[rev-vdW-DF2] Ni(iPr-dad) adsorbed on Ni(111), iPr-dad: 1,4-diisopropyl-1,4-diazabutadiene: shortest bond from adsorbate Ni to surface Ni = 2.26 Å, shortest bond from adsorbate N to surface Ni = 1.90 Å, shortest bond from adsorbate C to surface Ni = 2.02 Å, longest C-C bond length within the adsorbate = 1.53 Å, longest Ni-N bond length within the adsorbate = 1.94 Å, longest C-N bond length within the adsorbate = 1.50 Å
[r2SCAN+rVV10//rev-vdW-DF2] reaction RhO(cod)* → Rh(cod)* + O* on Rh(211), cod: 1,5-cyclooctadiene (remark: the same calculation in rev-vdW-DF2 missed its lab check; the slab's lower magnetic state isn't used): activation barrier from the adsorbed reactant = 0.29 eV
[HSE06] 4H-SiC (P6_3mc, No. 186), nearest-neighbor V(C)–H(i) pair, 4H polytype, charge 0, spin 1/2, on the quasi-cubic site of C, about Cs symmetry, nucleus: Si with 1 H at 1.56 Å and 3 C at 1.86 to 1.88 Å, 3.26 Å from the atom with the most spin (remark: the isotropic part lacks core polarization): principal ²⁹Si hyperfine value (smallest in size) = -135 MHz, principal ²⁹Si hyperfine value (middle in size) = -136 MHz, principal ²⁹Si hyperfine value (largest in size) = -203 MHz
[r2SCAN-D4/SMD//B3LYP-D4 with no outer waters] aqueous conversion of [Ga(N2H5)(OH)(H2O)4]³⁺ (octahedral, singlet, ligand bound by 1 amine N, protonated at amine N) to [Ga(N2H4)(H2O)5]³⁺ (octahedral, singlet, ligand bound by 1 amine N), balanced by liquid water; ligand, in any protonation state: hydrazine (remark: not checked against measurements): standard Gibbs energy change at 25 °C = 7.3 kJ/mol
[r2SCAN ΔSCF on r2SCAN+rVV10 geometries] O-precovered Ru(0001) (0.25 ML, hcp sites, 2×2), Zn atom (in C2H5Zn; bonded to C, and to 3 Ru of the surface) of the adsorbed product of the step ZnEt2 → ZnEt* + Et*, adsorbed at an areal density of 0.99/nm² (remark: not checked against measurements; the product may have lower forms): core-level Zn 2p3/2 binding-energy shift (relative to Zn bonded to 2 C in gaseous ZnEt2, after adding the adsorbate-free surface's work function) = -2.13 eV, initial-state part of the Zn 2p3/2 shift (relative to Zn bonded to 2 C in gaseous ZnEt2, after adding the adsorbate-free surface's work function) = 0.89 eV, final-state (screening) part of the Zn 2p3/2 shift (relative to Zn bonded to 2 C in gaseous ZnEt2, after adding the adsorbate-free surface's work function) = -3.02 eV
[transition-state theory on rev-vdW-DF2//r2SCAN+rVV10] hydroxylated m-ZrO2(-111) with 4.5 × 10¹⁴ bridging OH/cm², dichlorobis(cyclopentadienyl)hafnium adsorbed, 1.33 nm² slab cell, gas phase at 10 Pa (remark: not checked against measurements; includes a rearrangement of the surface): log10 of the equilibrium fractional coverage by the intact molecule, ignoring reactions (250 °C) = -2.2
[optB88-vdW//rev-vdW-DF2] CoCp(CO)2 adsorbed on Si-terminated CoSi2(111) precovered with 16.1 Si per nm², supercell area of 1.49 nm² (remark: the same calculation in rev-vdW-DF2 missed its lab check on clean surfaces): adsorption energy (negative if bound) = -0.96 eV, change in adsorption energy from the clean surface (positive if weaker) = 0.36 eV
[PBEsol on r2SCAN geometries] Al on Ni's site in amorphous Zr61Ni39, mean over sites (remark: not checked against measurements; a learned potential made the glass; only 2 sites gave a value; sites were chosen for an easy hop of the host's atom): barrier to hop into a neighbouring Ni vacancy = 0.17 eV
[r2SCAN + Boltzmann transport with a constant mean free path] Pt5HgP (P4/mmm, No. 123), r2SCAN-relaxed structure (remark: this method missed its lab check): apparent carrier density from the size of the mean Hall coefficient at 295 K = 1.61 ×10²² cm⁻³, Hall mobility at 295 K per nm of mean free path = 2.49 cm²/(V s)
[PBE0-D3(BJ)//ωB97X-D3(BJ)] the gas-phase ion-pair formation e⁻ + Si(O)HMe → Si(O)H⁺ (rearranged) + CH3⁻ + e⁻ (remark: not checked against measurements): thermochemical threshold energy at 0 K = 9.96 eV
[HSE06 on r2SCAN+rVV10 geometries] wurtzite Al0.75Sc0.25N doped with Si (6.25% of cation sites), charge-compensated by cation vacancies (2.08% of cation sites), zero external stress, single Al32Sc12Si3N48 SQS cell, lowest-lying free (unconstrained) switching path found, 48-f.u. cell (remark: not checked against measurements): switching barrier = 65.8 meV per formula unit
[r2SCAN+rVV10 with HSE06 band edges] 1T-HfS2 (P-3m1, No. 164), H(i), chemical potentials referenced to the elemental phases (remark: not checked against measurements): formation energy with Fermi level in mid gap = 0.27 eV, most stable charge with Fermi level in mid gap = 1 e
[rev-vdW-DF2] dissociation of adsorbed Mo(CH3C(CH2)(CH3)N) into Mo* and CH3C(CH2)(CH3)N* on Mo(111) (remark: this method missed its lab check): activation barrier from the adsorbed reactant = 0.80 eV
[r2SCAN] amorphous InGaZnO4 of low density (5.53 g/cm³), O atom (bonded to 2 In and 1 Ga; to 2 In and 2 Ga without the defect; 2.48 Å from the defect) at an O vacancy (charge +2; the missing O was bonded to 2 In and 1 Zn; nearest metals In at 2.2 Å, In at 2.4 Å, Zn at 2.6 Å, Zn at 3.7 Å and Zn at 3.7 Å) (remark: such values missed their lab check; a learned potential made the glass): quadrupole coupling C_Q of ¹⁷O = -4.89 MHz, field-gradient asymmetry η = 0.62
[rev-vdW-DF2] Mn solute at the Cu(111)∥BLG coincidence-lattice interface, one solute atom per 0.66 nm², matched at 12:13 surface cells, rotated by 16.1°, graphene strained by -1.5% and -1.5% (remark: the same calculation in r2SCAN missed its lab check; an idealized interface, with no sites tried inside the graphene): Rice-Wang change in the work of separation per solute atom (negative if embrittling) (solute on the graphene fracture surface) = 3.19 eV
[DD-PBE0 on HSE06 geometries] diamond (C), nearest-neighbor V(C)–H(i) pair, charge 0, spin 3/2, about C3v symmetry, nucleus: C with 4 C at 1.49 to 1.55 Å, 1.49 Å from the atom with the most spin, mean of 6 alike (remark: a state with opposed spins is lower; not HSE06's ground state): isotropic ¹³C hyperfine coupling a = -6.57 MHz, axial ¹³C hyperfine coupling b (A∥ = a + 2b) = 0.81 MHz, net spin on the atom (in its Voronoi cell) = 0.003 electrons
[B2GP-PLYP-D3(BJ)//ωB97X-D3(BJ)] gas-phase dissociative electron attachment e⁻ + Ta(NEtMe)2 → Ta(NEtMe) + NEtMe⁻ (remark: not checked against measurements; spin-contaminated): thermochemical threshold energy at 0 K = 3.55 eV
[ωB97M-V/C-PCM//B3LYP-D4 with no outer waters] displacement of 2 H2O from aqueous [Ga(H2O)6]³⁺ by one C2H4NO2⁻ anion to form [Ga(C2H4NO2)(H2O)4]²⁺, ligand, in any protonation state: glycinate (remark: the same calculation in ωB97M-V/SMD missed its lab check): log10 of the binding constant at 25 °C = 30.2
[LAK on r2SCAN geometries] a-InGaO (In:Ga = 3:1), O atom (bonded to 1 In and 2 Ga; 3.79 Å from the defect) at interstitial H (charge +1; as a hydroxyl; nearest metals In at 2.6 Å, In at 2.7 Å, In at 2.8 Å, Ga at 2.9 Å and In at 3.5 Å) (remark: such values missed their lab check; a learned potential made the glass): quadrupole coupling C_Q of ¹⁷O = 5.70 MHz
[LC-ωPBE-D3(BJ)/SMD//B3LYP-D4] the aqueous cleavage of the Si-O bond of Si(OSiH3)2(OH)-OSiH3 (a cluster model of SiO2) by H3PO4, 3 further explicit waters, etchant at 1 mol/L, associative path (remark: this method missed its lab check; in ωB97M-V/SMD it lies below a neighboring minimum, so is no barrier from that side): Gibbs energy of the first transition state relative to the separated reactants (Si-O forms and 2 H transfers, 25 °C) = 66.8 kJ/mol
[RPBE on r2SCAN geometries] NW (Pm3̄m, no. 221), silver on the nitrogen site (remark: not checked against measurements): solution energy (against bulk Ag and N2) = 4.89 eV
[harmonic transition-state theory on optB88-vdW//rev-vdW-DF2] the reaction CoCp(CO)* → Co(Cp)* + CO* on Co(0001) (remark: the same calculation in rev-vdW-DF2 missed its lab check on barriers; the saddle has no imaginary mode on a rigid slab; the barrier may be far too high, as the path may not begin at the reactant's lowest pose; an earlier saddle may be higher): log10 of the forward rate constant in s⁻¹ (200 °C) = 4.8, log10 of the forward rate constant in s⁻¹ (300 °C) = 6.2, log10 of the forward rate constant in s⁻¹ (400 °C) = 7.2, log10 of the backward rate constant in s⁻¹ (300 °C, per site at unit coverages) = 6.3
[r2SCAN-D4//ωB97X-D3(BJ)] gas-phase ion-pair formation e⁻ + AlMe2(iPr) → AlMe2⁺ + iPr⁻ + e⁻ (remark: not checked against measurements): thermochemical threshold energy at 0 K = 9.41 eV
[HSE06] rutile TiO2, H(i), 0 charge state, S = 1/2, symmetry close to C1: net spin on all the H atoms = 0.00 electrons, net spin on all the O atoms = 0.05 electrons, net spin on all the Ti atoms = 0.95 electrons